Calculated properties

W3Ge2Si4 (space group C2/m) by PET-MAD-S 1.6 (machine-learned potential) => bulk modulus 190 GPa
CoNi2Si4Ge2 (space group Imm2) by MACE-MPA-0 (machine-learned potential) => bulk modulus 148 GPa
La2ScInO6 (space group P21/c, #14) by MACE-MPA-0 (machine-learned potential) => bulk modulus 150 GPa
In2GaAl3P6 (space group P31m, #157) by GGA-PBEsol => bulk modulus 79 GPa